{"formula": "Mn7Ge2Si", "sg": "I4/mmm", "xc": "r2SCAN meta-GGA", "highest magnetic moment on any atom [μ_B]": 3.79, "μ_0M_s [T]": 0.00, "absolute spin polarisation at the Fermi level [%]": 0.00, "E(lowest non-FM order) − E(FM) [meV per magnetic atom]": -82}
{"formula": "Y6Ni23", "sg": "P3m1", "xc": "r2SCAN meta-GGA", "remark": "the magnetic order is undecided", "highest magnetic moment on any atom [μ_B]": 0.49, "μ_0M_s [T]": 0.19, "absolute spin polarisation at the Fermi level [%]": 46, "E(lowest non-FM order) − E(FM) [meV per magnetic atom]": 1}
{"formula": "FeNi8Ga3", "sg": "P4/mmm", "case": "interstitial H", "xc": "r2SCAN meta-GGA", "binding energy Eb of one inserted H atom [eV]": 0.35, "volume change on inserting one H atom [Å^3]": 1.7, "change in total magnetic moment of the cell on adding one H atom [μ_B]": -0.66, "net magnetic moment reduction caused by one added H atom [μ_B]": 0.66}
{"formula": "CsZnI3", "sg": "Cmc21", "case": "Te substituting for I", "xc": "the study of a defect (r2SCAN+rVV10, against HSE06's band edges)", "mid-gap defect formation energy in the most favourable chemical-potential limit [eV]": 1.11}
{"formula": "ZnGaAlGeP4", "sg": "I-4", "case": "Si substituting for P", "xc": "r2SCAN+rVV10, against HSE06's band edges", "acceptor level position above Ev [eV]": 0.51, "depth of the defect's deepest level from the nearer band edge [eV]": 0.51}
{"formula": "Sr5CuO3(O2)3", "sg": "P2/c", "case": "(100) surface plane", "xc": "r2SCAN+U+rVV10", "surface energy σ [J/m²]": 0.6}
{"formula": "Ba9H2F16", "sg": "I4/mmm", "xc": "r2SCAN+rVV10, without spin-orbit coupling, averaged at 300 K, over all directions", "average effective mass of holes [m0]": 5.82}
{"formula": "La2CoSi", "sg": "P63/mmc", "xc": "r2SCAN meta-GGA", "highest magnetic moment on any atom [μ_B]": 0.81, "μ_0M_s [T]": 0.08, "absolute spin polarisation at the Fermi level [%]": 21, "E(lowest non-FM order) − E(FM) [meV per magnetic atom]": 19}
{"formula": "Na2MnPt9Si5", "sg": "C2", "xc": "r2SCAN meta-GGA", "rigidity modulus [GPa]": 37, "Young's modulus [GPa]": 101}
{"formula": "calcium ferrite-type CaAl2O4", "sg": "Pnma", "experiment": "CaAl2O4 (P21/c): formation enthalpy = -2326.3 kJ/mol, or -3.4444 eV/atom (298.15 K)", "xc": "r2SCAN meta-GGA", "formation energy per atom [eV atom⁻¹]": -3.3}
{"formula": "HgTiO3", "sg": "P21/c", "xc": "r2SCAN meta-GGA", "rigidity modulus [GPa]": 33, "Young's modulus [GPa]": 86}
{"formula": "SmMgSi", "sg": "Pnma", "xc": "r2SCAN meta-GGA", "lowest antisite pair formation energy [eV]": 1.68}
{"formula": "Cu2MgSiSe3S", "sg": "Cm", "xc": "an optimally tuned hybrid with spin-orbit coupling", "calculated energy gap [eV]": 2.5}
{"formula": "CsNa2BO3", "sg": "Pmmn", "xc": "r2SCAN meta-GGA", "K0 [GPa]": 22}
{"formula": "Cs3Ta6Sn2Sb4", "sg": "C2/m", "xc": "r2SCAN+rVV10", "crystallographic density Dx [g/cm³]": 8.30, "E_coh [eV atom⁻¹]": 4.99, "density of states at the Fermi level [per eV per atom]": 0.295}
{"formula": "Sr4HfO6", "sg": "R-3c", "xc": "r2SCAN meta-GGA", "rigidity modulus [GPa]": 52, "Young's modulus [GPa]": 132}